## Sn2ClF3 (Cmcm)
r2SCAN+rVV10 results
E<sub>form</sub>: -2.13 eV/atom

## rhombohedral Sr2AsBr (R-3m)
r²SCAN results
E<sub>form</sub>: -1.85 eV/atom

## Cd2B5O9At·H2O (P1)
r²SCAN results
E<sub>form</sub>: -2.00 eV/atom

## Lu<sub>2</sub>Fe<sub>2</sub>Ga (No. 71)
r²SCAN results
E<sub>form</sub>: -0.18 eV/atom

## HfFeSi (No. 62)
PBEsol results
E<sub>form</sub>: -0.83 eV/atom

## CsMg<sub>2</sub>BiTe (No. 107)
r2SCAN+rVV10 results
E<sub>form</sub>: -0.87 eV/atom

## TeF5 (P1)
r2SCAN+D4 results
E<sub>form</sub>: -2.18 eV/atom

## NiZrVN<sub>2</sub> (No. 107)
r²SCAN results
E<sub>form</sub>: -1.14 eV/atom

## LiBF<sub>4</sub> (No. 63)
r²SCAN results
E<sub>form</sub>: -3.17 eV/atom
measured: LiBF4 (P3121): formation enthalpy = -1876 kJ/mol (298 K)

## NaAgSc<sub>2</sub>S<sub>4</sub> (No. 12)
r²SCAN results
E<sub>form</sub>: -1.71 eV/atom

## CoCuAl (No. 99)
r²SCAN results
E<sub>form</sub>: -0.25 eV/atom

## SrCa<sub>3</sub>Pd (No. 221)
PBEsol results
E<sub>form</sub>: -0.29 eV/atom

## HfO<sub>2</sub> (No. 62)
r²SCAN results
E<sub>form</sub>: -3.67 eV/atom
measured: HfO2 (monoclinic, P21/c): formation enthalpy = -1144.7 kJ/mol (298 K)

## Ta<sub>2</sub>ReRu (No. 225)
r²SCAN results
E<sub>form</sub>: -0.44 eV/atom

## LiNb<sub>2</sub>B<sub>2</sub> (No. 127)
r²SCAN results
E<sub>form</sub>: -0.43 eV/atom

## CaY<sub>4</sub>Si<sub>3</sub> (No. 162)
r²SCAN results
E<sub>form</sub>: -0.73 eV/atom

## HfBeSi (P63/mmc)
r²SCAN results
E<sub>form</sub>: -0.68 eV/atom

## V<sub>6</sub>ON (No. 148), spin-unpolarized
r²SCAN results
E<sub>form</sub>: -0.90 eV/atom

## Ba<sub>4</sub>Hf<sub>3</sub>PoO<sub>12</sub> (No. 87)
r²SCAN results
E<sub>form</sub>: -3.21 eV/atom

## NaBa3SnSb (Pmn21)
r2SCAN+rVV10 results
E<sub>form</sub>: -0.90 eV/atom

## Rb<sub>2</sub>SeCl<sub>6</sub> (No. 225)
r2SCAN+rVV10 results
E<sub>form</sub>: -1.41 eV/atom

## NiCu2Zn (P4/mmm)
r²SCAN results
E<sub>form</sub>: -0.12 eV/atom

## YAlGeO5 (Pbam)
r²SCAN results
E<sub>form</sub>: -3.02 eV/atom

## Bi2Sn2Te5 (P-3m1)
optB86b-vdW results
E<sub>form</sub>: -0.26 eV/atom

## NaLi<sub>2</sub>BN<sub>2</sub> (No. 139)
PBEsol results
E<sub>form</sub>: -0.76 eV/atom

## Ba<sub>2</sub>W<sub>3</sub>P<sub>3</sub> (No. 187)
PBE results
E<sub>form</sub>: -0.62 eV/atom

## LiSn3 (Cmce)
r²SCAN results
E<sub>form</sub>: -0.05 eV/atom

## BaAgPb<sub>3</sub> (No. 107)
LDA results
E<sub>form</sub>: -0.33 eV/atom

## Cs<sub>2</sub>LiLuBr<sub>6</sub> (No. 164)
PBEsol results
E<sub>form</sub>: -1.82 eV/atom

## Cs<sub>2</sub>PdF<sub>5</sub> (No. 123)
r²SCAN results
E<sub>form</sub>: -2.37 eV/atom

## Zr<sub>2</sub>CCl<sub>2</sub> (No. 166)
r2SCAN+rVV10 results
E<sub>form</sub>: -1.79 eV/atom

## TcSi2 (I4/mmm)
PBE results
E<sub>form</sub>: -0.38 eV/atom